Simulation summary

compound  symmetry  method  remark  result  measured
Mn2SnO4  Cmmm  HSE06  -  mean electron mass 0.35 electron masses  -
dimolybdenum nitride  Pnnm  rev-vdW-DF2  doubtful: it includes the strain energy of another functional's geometry  energy of formation -0.4 eV per atom  Mo2N (phase not stated): formation enthalpy = -19.5 kcal/mol (298.15 K, combustion calorimetry)
ZrRh2Zn  Fm-3m  r2SCAN  -  calculated band gap 0.0 eV  -
Sn2GeSi5  Cmm2  PBEsol  -  shear modulus (Hill average) 44.66 GPa; Young's modulus (Hill average) 111.2 GPa; Poisson's ratio (Hill average) 0.245; Vickers hardness (empirical estimate) 6.744 GPa; longitudinal speed of sound in a polycrystal 5.775 km/s; transverse speed of sound in a polycrystal 3.354 km/s  -
ZnHfS2O  Cc  RS-DDH  -  calculated band gap 2.3 eV  -
Ba2RhVO6  Fm-3m  LDA  -  calculated band gap 0.3 eV  -
Pd6GeSi2  P-6  PBEsol  -  elastic constant C33 206.3 GPa; elastic constant C44 98.67 GPa; Poisson's ratio (Hill average) 0.362; longitudinal speed of sound in a polycrystal 5.173 km/s; transverse speed of sound in a polycrystal 2.404 km/s; elastic Debye temperature 333.2 K  -
MoGa2Al  I4/mmm  PBEsol  -  density of states within about 0.2 eV of the Fermi level 0.860 states/eV per atom; mean Fermi velocity 3.018 10⁵ m/s; Drude plasma energy (mean over directions) 4.412 eV; Drude plasma energy (in the basal plane) 3.901 eV; Drude plasma energy (along c) 5.288 eV; resistivity times mean free path, ρλ (mean over directions) 10.23 10⁻¹⁶ Ω m²  -